First-principles data

[PBEsol] MgZnCd₂Te₃Se (Cm): directional harmonic mean hole mass ⟨1/m_h*⟩⁻¹ = 0.223 m_0, modulus of rigidity (Hill average) = 15.73 GPa, modulus of elasticity (Hill average) = 42.12 GPa, highest Gamma-point phonon wavenumber of the calculated cell = 289.1 1/cm, E_mix (ref. MgZnCd₂Te₄ and MgZnCd₂Se₄, both Cm) = 11.12 meV per atom, Hill-averaged Poisson ratio = 0.339
[rVV10] NaNbOCl₄ (C2) (remark: doubtful): directional harmonic mean hole mass ⟨1/m_h*⟩⁻¹ = 2.847 m_0
[LDA] MgBiAsO₄ (Cm): directional harmonic mean hole mass ⟨1/m_h*⟩⁻¹ = 3.243 m_0
[PBEsol] Cd₆HgS₆Se (R3m): directional harmonic mean hole mass ⟨1/m_h*⟩⁻¹ = 0.205 m_0, modulus of rigidity (Hill average) = 17.03 GPa, modulus of elasticity (Hill average) = 46.65 GPa, elastic constant C11 = 88.37 GPa, elastic constant C12 = 48.25 GPa
[rVV10] PtSe₆Br₂ (P1̄): directional harmonic mean hole mass ⟨1/m_h*⟩⁻¹ = 0.758 m_0, modulus of rigidity (Hill average) = 10.38 GPa, modulus of elasticity (Hill average) = 27.07 GPa, Hill-averaged Poisson ratio = 0.304
[r2SCAN+D3(BJ)-ATM] BaYAgS2Te (Cmcm) (remark: doubtful): directional harmonic mean hole mass ⟨1/m_h*⟩⁻¹ = 0.483 m_0
[r2SCAN] Sr₂ZnNAs (P2₁/m): directional harmonic mean hole mass ⟨1/m_h*⟩⁻¹ = 0.247 m_0
[vdW-DF3-opt2] Cs₃RbPd₂Se₄ (C2): directional harmonic mean hole mass ⟨1/m_h*⟩⁻¹ = 1.140 m_0
[r2SCAN+D4] Ca₆S₅ (C2/m) (remark: doubtful): directional harmonic mean hole mass ⟨1/m_h*⟩⁻¹ = 2.191 m_0
[r2SCAN+D3(BJ)-ATM] AlAsO₄ (F4̄3m) (remark: doubtful): directional harmonic mean hole mass ⟨1/m_h*⟩⁻¹ = 1.789 m_0
[HSE06] BaLaF5 (C2/c) (remark: doubtful): directional harmonic mean hole mass ⟨1/m_h*⟩⁻¹ = 2.352 m_0
[PBEsol] Cs₅AgBr₄ (I4/mmm): directional harmonic mean hole mass ⟨1/m_h*⟩⁻¹ = 0.595 m_0, modulus of rigidity (Hill average) = 5.08 GPa, modulus of elasticity (Hill average) = 13.21 GPa, elastic constant C11 = 17.62 GPa, elastic constant C12 = 12.46 GPa
[r2SCAN] ScBiS₃ (P2₁/m): directional harmonic mean hole mass ⟨1/m_h*⟩⁻¹ = 0.674 m_0
[r2SCAN+rVV10] ScAl₃Si₂O₁₀ (Pnn2): directional harmonic mean hole mass ⟨1/m_h*⟩⁻¹ = 3.380 m_0
[r2SCAN] Cd₂Pb₂SeTe₃ (P3m1) (remark: doubtful): directional harmonic mean hole mass ⟨1/m_h*⟩⁻¹ = 0.958 m_0
[GAM] Ga4SeSTe4 (P1): directional harmonic mean hole mass ⟨1/m_h*⟩⁻¹ = 0.428 m_0, E_mix (ref. Ga₂SeTe₂ and Ga₂STe₂, both Cc) = 0.647 meV per atom